HSE gives orthorhombic germanium monoxide [Pmn21, No. 31] (remark: doubtful: it includes the strain energy of another functional's geometry) a formation energy of -1.09 eV per atom. As measured, GeO (phase not stated) has a formation enthalpy of -261.9 kJ/mol (298 K). GGA-PBEsol predicts that tetragonal Tl2HgSnTe4(100) surface [I-42m, No. 121] (8.4 Å thick film) has a surface energy of 0.20 J/m². mBEEF gives a sheet of ScIBr [P21/m] (4 layers) a work function of 3.37 eV. r²SCAN gives trigonal CsKNaP(10-10) surface [P-3m1, No. 164] (9.0 Å thick film) a calculated band gap of 0.34 eV. HSE predicts that orthorhombic HfPd2Cu [Pmmn, No. 59] has a density of states within about 0.4 eV of the Fermi level of 0.325 states/eV per atom. HSE gives an In_Sn center (6-fold site) in orthorhombic SrSn2Te3 [Pmc21, No. 26] (substitution level 1/8) (remark: doubtful: it includes the strain energy of another functional's geometry) a substitution energy of 0.08 eV. HSE gives orthorhombic WPt5 [Cmmm, No. 65] a density of states within about 0.4 eV of the Fermi level of 0.630 states/eV per atom. optB88-vdW predicts that triclinic SnPt3S5Te3 [P1, No. 1] has a density of states within about 0.4 eV of the Fermi level of 0.227 states/eV per atom. r2SCAN+D3(BJ) gives a sheet of 1T-HfS2 [P-3m1] (1 layer) an ionization energy of 6.70 eV. GGA-PBEsol gives hexagonal Hf2Mn3Ga [P63/mmc, No. 194] a lowest optical phonon at the zone centre (negative if imaginary) of 77.92 cm⁻¹. r²SCAN predicts that Zn substituting for Au (site 2 of 2) in Ca5Au4In [P4/mmm] (1 in 16) (remark: doubtful) has a density of states within about 0.4 eV of the Fermi level of 0.525 states/eV per atom. rVV10 predicts that a neutral Se_S center (site 3 of 7) in monoclinic Hf3TiS7Se [Cm, No. 8] (36-atom cell, chemical potentials of the pure elements) has a formation energy of 0.65 eV.